r2SCAN on HSE06 geometries gives Hf on C's site in C in Fd-3m (charge -1, spin 1/2, about D2d symmetry, nucleus: C with 4 C at 1.54 Å, 5.28 Å from the atom with the most spin, mean of 8 alike) (remark: in a test radical the isotropic part was over 25% off the all-electron value) a ¹³C isotropic hyperfine parameter a_iso of 7.62 MHz and a dipolar ¹³C hyperfine coupling constant T (A∥ = a_iso + 2T) of 0.14 MHz.